Computed values

* stannite Cu2CdSiTe4 in I-42m, -2.4% biaxial strain in the (110) plane: HSE06 computed smallest direct gap 1.180 eV, hole mass (harmonic mean over directions) 0.251 m_e, energy relative to the unstrained cell 9.544 meV/atom, mean in-plane stress, positive in tension -2.337 GPa
* triclinic RbSeO4F in P-1, in the RbSO4F lattice: M08-SO computed smallest direct gap 9.103 eV
* monoclinic Mg2HgZnS4 in Cm, +3% isotropic strain within the (010) plane: WC computed smallest direct gap 0.989 eV
* orthorhombic PbAg2GeO4 in I222, external pressure of 16 GPa: LDA computed smallest direct gap 1.157 eV
* monoclinic Mg2SnCdSe4 in C2/m: HSE06 computed smallest direct gap 2.192 eV
* triclinic C3H5N9 in P-1, +3% biaxial strain parallel to (001), zero out-of-plane strain: GW (G0W0 from HSE06) computed smallest direct gap 7.154 eV
* MgMoN2 in P63/mmc: MS2 computed smallest direct gap 1.803 eV
* trigonal Pb2CdBr6 in P-31m: rev-vdW-DF2 computed smallest direct gap 2.701 eV